Computed values

the Σ13 (431)[-111] symmetric tilt grain boundary in bcc Nb
functional: RPBE
remark: the same calculation in r2SCAN missed its lab check; may depend on the cell's size
γGB: 1.014 J m⁻²

Σ83 (119)[1-10] symmetric tilt grain boundary in diamond-cubic Ge
functional: GGA-PBEsol
remark: not checked against measurements; a lower structure may exist; may depend on the cell's size
γGB: 0.407 J m⁻²

(21-34) twin boundary in hcp Ru
functional: GGA-PBEsol
remark: the same calculation in r2SCAN missed its lab check
γGB: 2.145 J m⁻²

Σ5 (110)/(7-10)[001] asymmetric tilt grain boundary in fcc Ir
functional: r2SCAN meta-GGA
remark: this method missed its lab check
γGB: 1.825 J m⁻²
excess volume per unit area: 0.43 Å

asymmetric 33.6° grain boundary (-2 -13 5)/(-3 -3 2) (Σ33) in fcc Au
functional: RPBE
remark: not checked against measurements
γGB: 0.37 J m⁻²

Σ37 (610)[001] symmetric tilt grain boundary in CsCl-type RuAl
functional: RPBE
remark: not checked against measurements
γGB: 1.270 J m⁻²

the (50-54) twin boundary in WC-type TaN
functional: GGA-PBEsol
remark: not checked against measurements; a lower structure may exist
γGB: 2.550 J m⁻²

Σ9 (114)[1-10] symmetric tilt grain boundary in rock-salt MgO
functional: GGA-PBEsol
remark: not checked against measurements
γGB: 2.267 J m⁻²

Σ51 (551)[1-10] symmetric tilt grain boundary in rock-salt TiN
functional: GGA-PBEsol
remark: not checked against measurements
γGB: 2.190 J m⁻²

asymmetric 48.9° grain boundary (1 -4 0)/(-10 -2 7) (Σ51) in bcc Mo
functional: r2SCAN meta-GGA
remark: not checked against measurements
γGB: 2.24 J m⁻²

asymmetric 43.2° grain boundary (5 -8 4)/(-10 -2 1) (Σ35) in fcc Rh
functional: GGA-PBEsol
remark: not checked against measurements
γGB: 1.9 J m⁻²

the (121) twin boundary in C54 TiSi2, with a the shortest axis and c the longest
functional: RPBE
remark: not checked against measurements
γGB: 1.129 J m⁻²

Σ41 (338)[1-10] symmetric tilt grain boundary in bcc W
functional: RPBE
remark: the same calculation in r2SCAN missed its lab check
γGB: 2.193 J m⁻²

Σ3 (110)/(114)[1-10] ATGB in fcc Cu
functional: RPBE
remark: the same calculation in r2SCAN missed its lab check
γGB: 0.384 J m⁻²

twin boundary on (41-53) in WC-type MoP
functional: RPBE
remark: not checked against measurements
γGB: 1.741 J m⁻²

symmetric Σ13 [0001] tilt boundary on (31-40) planes in AlB2-type TiB2
functional: RPBE
remark: not checked against measurements
γGB: 2.651 J m⁻²

Σ5 (740)/(810)[001] asymmetric tilt grain boundary in fcc Al
functional: r2SCAN meta-GGA
remark: this method missed its lab check
γGB: 0.666 J m⁻²
excess volume per unit area: 0.44 Å

asymmetric 35.4° grain boundary (1 -4 1)/(-11 -4 5) (Σ27) in CsCl-type IrAl
functional: RPBE
remark: not checked against measurements
γGB: 1.38 J m⁻²

the asymmetric 64° grain boundary (-2 1 -15)/(6 -3 5) in D022 Al3Ti
functional: GGA-PBEsol
remark: not checked against measurements
γGB: 1.17 J m⁻²

Σ9 (111)/(-1-15)[1-10] asymmetric tilt grain boundary in rock-salt TiC
functional: r2SCAN meta-GGA
remark: not checked against measurements
γGB: 2.197 J m⁻²
excess volume per unit area: 0.18 Å

Σ5 (001) twist grain boundary in diamond-cubic C
functional: r2SCAN meta-GGA
remark: not checked against measurements
γGB: 4.887 J m⁻²
excess volume per unit area: 0.33 Å

(301)[010] symmetric tilt grain boundary in θ-CuAl2
functional: r2SCAN meta-GGA
remark: not checked against measurements; may include another fault beside the boundary
γGB: 0.508 J m⁻²
excess volume per unit area: -0.04 Å

(115)[1-10] symmetric tilt grain boundary in MoSi2 with the C11b structure
functional: RPBE
remark: not checked against measurements
γGB: 1.866 J m⁻²

the Σ49 (853)[-111] symmetric tilt grain boundary in diamond-cubic Si
functional: HSE06 hybrid DFT
remark: not checked against measurements; a lower structure may exist; may depend on the cell's size
γGB: 0.879 J m⁻²

(013) TB in monoclinic HfO2
functional: r2SCAN meta-GGA
remark: not checked against measurements; a lower structure may exist; may depend on the cell's size
γGB: 1.324 J m⁻²
excess volume per unit area: 0.28 Å